Calculated properties

compound & symmetry & theory & remark & energy of mixing from Au2HgSiSSe3 and Au2HgSiSTe3 in the Cm structure [meV/atom] \\
\hline
HgAu$_{2}$SiSTeSe$_{2}$ & Cm, #8 & HSE06 & doubtful: it includes the strain energy of another functional's geometry & 5.692 \\